When gaseous AsF is calculated with PBE0-D3(BJ), the magnitude of the dipole moment is 1.67 D, the E(HOMO) is -6.84 eV, the calculated ε_LUMO − ε_HOMO is 4.08 eV, the zero-point vibrational correction is 4.1 kJ/mol, the entropy at 298 K and standard pressure is 237 J/(mol K) and the harmonic IR peak position of the most intense band is 688 cm⁻¹. We ran scalar-relativistic r²SCAN on an isolated pair of neutral Ca and Tc atoms (lowest electronic state found, positive if the Tc end is positive) and found that its dipole moment μ at an interatomic distance of 0.6 Å is -1.67 D, its dipole moment μ at an interatomic distance of 0.7 Å is -1.31 D, its dipole moment μ at an interatomic distance of 0.8 Å is -0.82 D, its dipole moment μ at an interatomic distance of 0.9 Å is 0.82 D, its dipole moment μ at an interatomic distance of 1 Å is 1.50 D and its dipole moment μ at an interatomic distance of 1.1 Å is 1.09 D.